Simulation summary

| Compound | Space group | Theory | Average volume per atom [Å^3/atom] |
|---|---|---|---|
| ordered Hf0.5Ti0.5NiSi0.25Ge0.75 | Cm, #8 | r²SCAN | 15 |